Within rev-vdW-DF2, RuCl₂(CO)₂* → RuCl₂(CO)* + CO* on Ru(0001) precovered with 9.8 O atoms/nm² (slab cell with a surface area of 1.02 nm²) (remark: the barrier may be too high, as the path starts above the reactants' lowest state) is found to have a Ru-C bond length in the transition state (breaking bond) of 2.99 Å, a TS imaginary mode frequency with a frozen slab (absolute value) of 55 cm^-1, a transition-state net Bader charge of the adsorbate of -0.19 e and a ΔE_ZPE‡ for the forward reaction of -0.04 eV. Within rev-vdW-DF2, the reaction Ru(cyclo[CCHCHCHCHCH])(chd)* → Ru(chd)* + cyclo[CCHCHCHCHCH]* on Al-terminated RuAl(100) (chd: 1,3-cyclohexadiene) (remark: the saddle has no imaginary mode on a rigid slab) is found to have a Ru-C bond length in the transition state (breaking bond) of 3.34 Å, a transition-state net Bader charge of the adsorbate of -3.02 e and a ΔE_ZPE‡ for the forward reaction of -0.09 eV.